Simulation summary

Formula, Symmetry, Method, Result
SeOF2, "P21, no. 4", DFT-HSE06, theoretical band-gap energy 5.9 eV
ScWN3 (scandium tungsten nitride), "R3c, no. 161", r²SCANh, formation enthalpy -1.1 eV/atom
intermetallic ScPd2Zn, "I4/mmm, no. 139", DFT-r2SCAN, V/N 16 Å³ per atom
SmCuGe (samarium copper germanide), "P63/mmc, no. 194", DFT-r2SCAN, degree of elongation of the equilibrium particle shape 1; flatness of the Wulff polyhedron 1.155; area-weighted mean surface energy from the Wulff construction 1.29 J/m^2; energy of formation for a particle 5 nanometres in size -0.554 eV/atom; particle sphericity from the Wulff construction 0.93